r²SCAN predicts that tetragonal intermetallic TiIrCo₂ (P4/mmm, #123) has an E_form of -0.4 eV per atom.
LDA predicts that tetragonal lead aluminum titanium oxide (PbAl₂TiO₆) (P4/mmm, #123) (remark: doubtful: it includes the strain energy of another functional's geometry) has an E_form of -2.5 eV per atom.
PBEsol predicts that monoclinic ordered Mg₀.₂₅Cd₀.₅Zn₀.₂₅Se (Cm, #8) has an E_form of -0.7 eV per atom.
MS2 gives trigonal MgCd₂S₂Se (P3m1, #156) an E_form of -0.9 eV per atom.